Simulation summary

Calculations on the decomposition of surface-bound MoH(CO) to surface-bound Mo(CO) and hydrogen adatom on Mo(110) with rev-vdW-DF2 (remark: this method missed its lab check) yield a reaction barrier measured from the adsorbed reactant of 0.45 eV.

With rev-vdW-DF2, we obtain for SiH3SiH2SiH2* dissociation to SiH3SiH2* and SiH2* on the silicon-terminated hexagonal MoSi2(10-11) surface (remark: this method missed its lab check; a bond is so stretched that an adsorbate may be little more than its pieces; the saddle has no imaginary mode on a rigid slab; a lower path, on which other bonds change too, may exist; the barrier may be far too high, as the path may not begin at the reactant's lowest pose) a reaction barrier measured from the adsorbed reactant of 0.54 eV.